Simulation summary

With r2SCAN, we obtain for PdRuSr2N [P4/mmm] an optical reflectivity R at 450 nm of 48 %, an optical reflectivity R at 550 nm of 48 %, an optical reflectivity R at 633 nm of 52 % and an optical reflectivity R at 650 nm of 53 %. Calculations on ZnNi3Ca2 [P63/mmc] with r2SCAN yield an optical reflectivity R at 450 nm of 54 %, an optical reflectivity R at 550 nm of 53 %, an optical reflectivity R at 633 nm of 61 % and an optical reflectivity R at 650 nm of 61 %. With r2SCAN, we obtain for Al3IrRh2Zr3 [P-62m] an optical reflectivity R at 450 nm of 52 %, an optical reflectivity R at 550 nm of 52 %, an optical reflectivity R at 633 nm of 56 % and an optical reflectivity R at 650 nm of 57 %. Calculations on Ga2Rh6B [Fm-3m] with r2SCAN yield an optical reflectivity R at 450 nm of 60 %, an optical reflectivity R at 550 nm of 65 %, an optical reflectivity R at 633 nm of 63 % and an optical reflectivity R at 650 nm of 61 %.